Computed values

| Formula | Case | Method | Remark | Areal density of Zr(film)–B(electrode) contacts [per nm²] | Minimum distance between Zr in the film and B in the electrode [Å] | Average Zr(film)–B(electrode) contact distance [Å] | Zr–Zr contact density across the film/electrode interface [per nm²] | Shortest Zr(film)–Zr(electrode) distance [Å] | Mean interatomic distance for film–electrode Zr···Zr contacts [Å] |
|---|---|---|---|---|---|---|---|---|---|
| orthorhombic (Pca2_1) Hf0.5Zr0.5O2(001) ferroelectric capacitor with B-terminated ZrB2(0001) electrodes at zero bias | 8 cation planes thick, ordered alloy, AlB2-type ZrB2 strained to fit the film, abrupt single-domain model, polarization counted from cubic fluorite, at the interface that the polarization points away from | r²SCAN+rVV10 | not checked against measurements | 12.6 | 2.45 | 2.77 | 1.3 | 4.15 | 4.15 |